Simulation summary

Q: What does r2SCAN give for InVF6 in Fm-3m (on the lattice of LuVF6)?
A: The ⟨dNN⟩ is 1.983 Å and the mean distance between the indium site and the 6 closest atoms is 2.104 Å.

Q: What does HSE06 give for CaTiPb2O6 in F-43m (on the lattice of CaZrPb2O6)?
A: The ⟨dNN⟩ is 2.197 Å and the mean distance between the titanium site and the 6 closest atoms is 1.987 Å.

Q: What does HSE06 give for CsOsF6 in R-3m (+1% uniaxial strain along [1-100], other dimensions held)?
A: The ⟨dNN⟩ is 2.054 Å, the minimum distance from Os to its nearest neighbors is 1.892 Å and the maximum first-shell bond length around osmium is 1.893 Å.

Q: What does r2SCAN give for Ti8CoZn3 in P4/mmm (+3% shear strain between [110] and [001])?
A: The ⟨dNN⟩ is 2.667 Å, the minimum distance from Zn to its nearest neighbors is 2.710 Å and the maximum first-shell bond length around zinc is 3.000 Å.

Q: What does r2SCAN give for pyrite-type PbO2 (+1% biaxial strain in the (001) plane, other dimensions held)?
A: The ⟨dNN⟩ is 2.202 Å, the minimum distance from Pb to its nearest neighbors is 2.202 Å and the maximum first-shell bond length around lead is 2.216 Å.

Q: What does PBEsol give for Co5CuAl4 in P4/mmm (on the lattice of Ir5CuAl4)?
A: The ⟨dNN⟩ is 2.570 Å and the mean first-shell distance at the Co site is 2.674 Å.

Q: What does r2SCAN give for VSe in P63/mmc (+2.4% biaxial strain in the (10-10) plane, other dimensions held) (remark: not the ground state)?
A: The ⟨dNN⟩ is 2.711 Å, the minimum distance from Se to its nearest neighbors is 2.711 Å and the maximum first-shell bond length around selenium is 2.730 Å.

Task: estimate the r2SCAN result for CuAl in Pm-3m (on the lattice of NiAl).
Answer: ⟨dNN⟩ 2.479 Å and mean distance between the copper site and the 8 closest atoms 2.479 Å

Task: estimate the r2SCAN result for Sr2Pd3ZnGe4 in P-4m2 (+1% uniaxial strain along [001], other dimensions held).
Answer: ⟨dNN⟩ 2.715 Å, minimum distance from Ge to its nearest neighbors 2.549 Å and maximum first-shell bond length around germanium 2.582 Å

Task: estimate the r2SCAN result for Zn3N2 in Fmmm (-3.6% uniaxial strain along [001], other dimensions held).
Answer: ⟨dNN⟩ 1.906 Å, minimum distance from Zn to its nearest neighbors 1.802 Å and maximum first-shell bond length around zinc 2.200 Å

Task: estimate the r2SCAN result for Nb2Ti3Cu4 in P-3m1 (on the lattice of Nb2Ti3Mo4).
Answer: ⟨dNN⟩ 2.633 Å and mean distance between the copper site and the 8 closest atoms 2.745 Å

Task: estimate the r2SCAN+D3(BJ) result for TaSn2SSe5 in P3m1 (-2.25% biaxial strain in the (0001) plane, other dimensions held).
Answer: ⟨dNN⟩ 2.619 Å, minimum distance from Sn to its nearest neighbors 2.560 Å and maximum first-shell bond length around tin 2.653 Å

Q: What does HSE06 give for Li2HgGeS2Se2 in Fmm2 (on the lattice of Li2HgSiS2Se2)?
A: The ⟨dNN⟩ is 2.341 Å and the mean distance between the germanium site and the 4 closest atoms is 2.285 Å.

Q: What does r2SCAN give for AgSn2InTe4 in P2/m (+3% biaxial strain in the (100) plane, other dimensions held)?
A: The ⟨dNN⟩ is 3.120 Å, the minimum distance from In to its nearest neighbors is 3.108 Å and the maximum first-shell bond length around indium is 3.139 Å.

Q: What does r2SCAN+D3(BJ) give for C3Se2 in Cmce (on the lattice of C3S2)?
A: The ⟨dNN⟩ is 1.443 Å and the mean first-shell distance at the Se site is 1.697 Å.

Task: estimate the PBEsol result for HfV2CrN4 in Cmmm (on the lattice of TiV2CrN4) (remark: doubtful).
Answer: ⟨dNN⟩ 2.021 Å and mean distance between the hafnium site and the 6 closest atoms 2.131 Å

Q: What does r2SCAN give for Nb3Ti2Mo2 in R-3m (on the lattice of Nb3W2Mo2)?
A: The ⟨dNN⟩ is 2.673 Å and the mean distance between the titanium site and the 14 closest atoms is 2.966 Å.

Q: What does r2SCAN give for Cs2RuCl5Br in I4mm (+1.5% uniaxial strain along [100], other dimensions held)?
A: The ⟨dNN⟩ is 2.657 Å, the minimum distance from Cl to its nearest neighbors is 2.340 Å and the maximum first-shell bond length around chlorine is 2.360 Å.

Q: What does r2SCAN give for ReFeGe in P63/mmc (on the lattice of MnFeGe)?
A: The ⟨dNN⟩ is 2.489 Å and the mean distance between the rhenium site and the 14 closest atoms is 2.735 Å.

Task: estimate the r2SCAN result for ZnTa2O6 in P42/mnm (+1.5% biaxial strain in the (100) plane, other dimensions held).
Answer: ⟨dNN⟩ 2.010 Å, minimum distance from O to its nearest neighbors 1.990 Å and maximum first-shell bond length around oxygen 2.171 Å

Task: estimate the r2SCAN result for ZrTa3C2 in C2/m (on the lattice of TiTa3C2).
Answer: ⟨dNN⟩ 2.175 Å and mean distance between the zirconium site and the 3 closest atoms 2.228 Å

Task: estimate the PBEsol result for NiAgIr3 in Cm (on the lattice of NiAgCu3).
Answer: ⟨dNN⟩ 2.498 Å and mean distance between the iridium site and the 12 closest atoms 2.589 Å

Task: estimate the r2SCAN result for Ti2PdNiSi4 in Pm (-3.6% uniaxial strain along [010], other dimensions held).
Answer: ⟨dNN⟩ 2.426 Å, minimum distance from Si to its nearest neighbors 2.357 Å and maximum first-shell bond length around silicon 2.874 Å

Task: estimate the r2SCAN result for CaNbVO6 in Cm (+3% shear strain between [010] and [100]).
Answer: ⟨dNN⟩ 1.854 Å, minimum distance from Ca to its nearest neighbors 2.315 Å and maximum first-shell bond length around calcium 2.405 Å